First-principles data

Ti₆Co₂Ir (Immm) by r²SCAN → interband contribution to ε_2 at 3 eV 20, interband contribution to ε_2 at 5 eV 9.5